{"compound": "Co3WN5", "space_group": "P3m1", "method": "DFT-r2SCAN", "energy of formation [eV per atom]": -0.1}
{"compound": "Be3SiB2", "space_group": "Pn-3m", "method": "SCAN", "calculated band gap [eV]": 0.0}